Simulation summary

crystal, symmetry, system, method, remark, result
FeSi-type RuSi, P213, "+3% biaxial strain in the (001) plane, other dimensions held", PBEsol, without LO-TO splitting, highest Γ-point phonon frequency 421 cm-1
CuAu-ordered AlGaAs2, P-4m2, -, LDA, doubtful, ε(0) 13.3